| compound | symmetry | system | method | remark | result |
|---|---|---|---|---|---|
| TlLi₃ | Fm-3m | after r2SCAN structural relaxation | r2SCAN + spin-orbit coupling + Boltzmann transport with a constant mean free path | the same calculation in r2SCAN missed its lab check | ordinary low-field Hall coefficient RH at 295 K (negative for electrons) 0.626 ×10⁻¹⁰ m³/C |
| Al₃Hf₃C₅ | P6₃/mmc | after r2SCAN structural relaxation | LAK + Boltzmann transport with a constant relaxation time | the same calculation in r2SCAN missed its lab check on Hall coefficients for a constant mean free path; so anisotropic that a polycrystal's value can lie far from the mean; numerically unsure, as it hardly conducts in one direction | 295 K ordinary Hall coeff. (low field, B along a, − for electrons, + for holes) -6.38 ×10⁻¹⁰ m³/C; low-field ordinary RH (295 K, H ∥ c) -5.23 ×10⁻¹⁰ m³/C; orientationally averaged weak-field ordinary Hall coefficient at 295 K -6.00 ×10⁻¹⁰ m³/C |
| Td-tantalum iridium telluride | - | r²SCAN geometry, a < b < c setting | r2SCAN + Boltzmann transport with a constant relaxation time | this method missed its lab check on Hall coefficients for a constant mean free path; without dispersion, so weakly bound layers or chains may lie too far apart; its Fermi surface is small, so slight doping could change this greatly; a component's sign depends on the scattering that is assumed; so anisotropic that a polycrystal's value can lie far from the mean | 295 K ordinary Hall coeff. (low field, B along a, − for electrons, + for holes) 678 ×10⁻¹⁰ m³/C; ordinary low-field Hall coefficient RH for B ∥ b at 295 K (negative for electrons) 347 ×10⁻¹⁰ m³/C; low-field ordinary RH (295 K, H ∥ c) 21.2 ×10⁻¹⁰ m³/C; orientationally averaged weak-field ordinary Hall coefficient at 295 K 349 ×10⁻¹⁰ m³/C |
| ditungsten nitride | I4₁/amd | after r2SCAN structural relaxation | PBEsol + Boltzmann transport with a constant relaxation time | the same calculation in r2SCAN missed its lab check on Hall coefficients for a constant mean free path; the lattice has imaginary phonons at 295 K in one or more functionals | 295 K ordinary Hall coeff. (low field, B along a, − for electrons, + for holes) -2.29 ×10⁻¹⁰ m³/C; low-field ordinary RH (295 K, H ∥ c) -1.28 ×10⁻¹⁰ m³/C; orientationally averaged weak-field ordinary Hall coefficient at 295 K -1.95 ×10⁻¹⁰ m³/C |
| IrYSi | Pnma | r2SCAN-relaxed structure, b < a < c | HSE06 + Boltzmann transport with a constant mean free path | the same calculation in r2SCAN missed its lab check; the mean Hall coefficient's sign depends on the scattering that is assumed | 295 K ordinary Hall coeff. (low field, B along a, − for electrons, + for holes) 2.71 ×10⁻¹⁰ m³/C; ordinary low-field Hall coefficient RH for B ∥ b at 295 K (negative for electrons) -0.316 ×10⁻¹⁰ m³/C; low-field ordinary RH (295 K, H ∥ c) -13.3 ×10⁻¹⁰ m³/C; orientationally averaged weak-field ordinary Hall coefficient at 295 K -3.63 ×10⁻¹⁰ m³/C |
| ZnHf₂ | I4/mmm | after r2SCAN structural relaxation | PBEsol + Boltzmann transport with a constant relaxation time | the same calculation in r2SCAN missed its lab check on Hall coefficients for a constant mean free path | 295 K ordinary Hall coeff. (low field, B along a, − for electrons, + for holes) -3.82 ×10⁻¹⁰ m³/C; low-field ordinary RH (295 K, H ∥ c) -2.95 ×10⁻¹⁰ m³/C; orientationally averaged weak-field ordinary Hall coefficient at 295 K -3.53 ×10⁻¹⁰ m³/C |
| SnLu₃C | Pm-3m | after r2SCAN structural relaxation | r2SCAN + spin-orbit coupling + Boltzmann transport with a constant relaxation time | the same calculation in r2SCAN missed its lab check on Hall coefficients for a constant mean free path | ordinary low-field Hall coefficient RH at 295 K (negative for electrons) -6.83 ×10⁻¹⁰ m³/C |
| Lu2Mo2C3 | C2/m | r2SCAN structure, axes b < c < a | HSE06 + Boltzmann transport with a constant mean free path | the same calculation in r2SCAN missed its lab check; the mean Hall coefficient's sign depends on the scattering that is assumed; so anisotropic that a polycrystal's value can lie far from the mean | orientationally averaged weak-field ordinary Hall coefficient at 295 K 1.16 ×10⁻¹⁰ m³/C |
| ZnBaGe | P6₃/mmc | after r2SCAN structural relaxation | HSE06 + Boltzmann transport with a constant relaxation time | the same calculation in r2SCAN missed its lab check on Hall coefficients for a constant mean free path; the mean Hall coefficient's sign depends on the scattering that is assumed; so anisotropic that a polycrystal's value can lie far from the mean | 295 K ordinary Hall coeff. (low field, B along a, − for electrons, + for holes) -4.41 ×10⁻¹⁰ m³/C; low-field ordinary RH (295 K, H ∥ c) 125 ×10⁻¹⁰ m³/C; orientationally averaged weak-field ordinary Hall coefficient at 295 K 38.7 ×10⁻¹⁰ m³/C |
| Heusler InAg₂Li | Fm-3m | - | PBEsol + Boltzmann transport with electron-phonon scattering | the same calculation in r2SCAN missed its lab check on Hall coefficients for a constant mean free path | ordinary low-field Hall coefficient RH at 295 K (negative for electrons) 0.567 ×10⁻¹⁰ m³/C; lattice-scattering-limited Hall mobility at 295 K 8.3 cm² V⁻¹ s⁻¹ |
| Chevrel-type Mo₆CdSe₈ | - | after r2SCAN structural relaxation | r2SCAN + Boltzmann transport with a constant relaxation time | this method missed its lab check on Hall coefficients for a constant mean free path | 295 K ordinary Hall coeff. (low field, B along a, − for electrons, + for holes) 9.98 ×10⁻¹⁰ m³/C; low-field ordinary RH (295 K, H ∥ c) 19.6 ×10⁻¹⁰ m³/C; orientationally averaged weak-field ordinary Hall coefficient at 295 K 13.2 ×10⁻¹⁰ m³/C |
| NiZr₅Sb₃ | P6₃/mcm | after r2SCAN structural relaxation | LAK + Boltzmann transport with a constant mean free path | the same calculation in r2SCAN missed its lab check; the mean Hall coefficient's sign depends on the scattering that is assumed; so anisotropic that a polycrystal's value can lie far from the mean | 295 K ordinary Hall coeff. (low field, B along a, − for electrons, + for holes) 2.26 ×10⁻¹⁰ m³/C; low-field ordinary RH (295 K, H ∥ c) 5.83 ×10⁻¹⁰ m³/C; orientationally averaged weak-field ordinary Hall coefficient at 295 K 3.45 ×10⁻¹⁰ m³/C |